Computed values

Q: What does r²SCAN give for Ruddlesden-Popper Ba₂SnO₄ [I4/mmm, #139] (uniaxial [110] strain of -1%)?
A: The lowest optical-branch frequency at the BZ center (negative for an imaginary mode) is 89.10 1/cm, the average electronic part of the relative permittivity is 3.989 and the n∞ (orientational average) is 1.997.

Q: What does GGA-PBEsol give for trigonal Y₃AsBi₂ [P-3m1, #164] (at the lattice parameters of Y₃PBi₂)?
A: The lowest optical-branch frequency at the BZ center (negative for an imaginary mode) is 75.47 1/cm.

Task: estimate the HISS result for monoclinic AgCuGa₂Te₃S [Cm, #8] ((001) in-plane biaxial strain of -1.5%).
Answer: atomic volume 26.0 A^3/atom

Task: estimate the MS0 result for orthorhombic HfSnS₂Se₂ [Imm2, #44].
Answer: theoretical energy band gap 0.37 eV

Q: What does HSE give for L21 VMn₂Si (P = 7.5 GPa)?
A: The atomic volume is 10.6 A^3/atom.

Q: What does GGA-PBEsol give for tetragonal MgYSn₂ [P4/mmm, #123]?
A: The ΔHf is -0.57 eV atom⁻¹.

Q: What does DFT-LDA give for hexagonal LiCaScF₆ [P-6, #174]?
A: The reciprocal of the direction-averaged inverse hole effective mass is 5.359 mₑ.

Task: estimate the r²SCAN+D3(BJ)-ATM result for hexagonal ScLiO₂ [P6₃/mmc, #194] (remark: without LO-TO splitting).
Answer: top zone-centre optical mode 944 1/cm

Q: What does LDA+U give for rhombohedral NaMgZnBO₃Br₂ [R3, #146]?
A: The electron band mass is 0.40 mₑ.

Task: estimate the HISS result for monoclinic ordered Al₀.₅In₀.₅NbO₄ [P2, #3].
Answer: longitudinal acoustic velocity (polycrystalline average) 7.609 km s⁻¹, speed of sound (shear waves, polycrystal) 3.838 km s⁻¹ and Debye temperature (elastic) 578.7 K

Task: estimate the r²SCAN result for monoclinic CsRbCdBe₂O₄ [Cm, #8].
Answer: D_calc 5.344 g/cm³, mean nearest-neighbour (NN) spacing 1.963 angstrom, unit cell dimension a 12.86 angstrom, cell length b 3.227 angstrom, lattice parameter c 6.545 angstrom and lattice parameter β (conventional cell) 109.2 deg

Q: What does HSE give for tetragonal BaAlGaSn₂ [I-4m2, #119]?
A: The DOS within ~0.2 eV of EF is 0.406 states/eV per atom.

Task: estimate the r²SCAN result for TaWMoAs3 [R3] (remark: without LO-TO splitting).
Answer: top zone-centre optical mode 272 1/cm

Task: estimate the r²SCAN result for orthorhombic Mo₂CuRh [Pmm2, #25].
Answer: ΔHf 0.03 eV atom⁻¹

Task: estimate the r²SCAN+rVV10 result for LiSnSb [P3m1].
Answer: D_calc 5.030 g/cm³, mean nearest-neighbour (NN) spacing 2.908 angstrom, unit cell dimension a 4.234 angstrom and mean distance between the antimony site and the 6 closest atoms 2.915 angstrom

Task: estimate the SevenNet-0 (machine-learned potential) result for CoPt7Ge2 [Cm].
Answer: polycrystalline shear modulus in the Voigt-Reuss-Hill approximation 27.39 GPa, modulus of elasticity (Hill average) 77.21 GPa, polycrystalline Poisson's ratio ν (Hill average) 0.409, longitudinal acoustic velocity (polycrystalline average) 3.334 km s⁻¹, speed of sound (shear waves, polycrystal) 1.306 km s⁻¹ and Debye temperature (elastic) 174.1 K